Computed values

Crystal & Space group & Theory & Calculated least direct gap [eV] \\
\hline
O5 U1 V1 & P222_1 & r2SCAN+rVV10 & 0.09 \\
Rb3TeBr & P4/nmm & HSE06 hybrid DFT & 2.75 \\